Computed values

1. NdCuSi (neodymium copper silicide) (P6_3/mmc): HISS average DOS within approximately ±0.2 eV of the Fermi level 0.155 states/eV per atom, spin polarization near the Fermi level 60.64 %, max. atomic spin moment m_s 3.025 Bohr magnetons